formula; space group; functional; result
C10H13IO5S; P-1; r²SCAN+rVV10; "mean Bader basin volume (C) 10.1 Å³; mean Bader basin volume (H) 6.1 Å³; mean Bader basin volume (O) 16.8 Å³; mean Bader basin volume (S) 16.5 Å³; mean Bader basin volume (I) 17.8 Å³"
Hf1 Nb1 Sb1; Pnma; r2SCAN; "mean Bader basin volume (Hf) 16.7 Å³; mean Bader basin volume (Nb) 18.5 Å³; mean Bader basin volume (Sb) 26.6 Å³"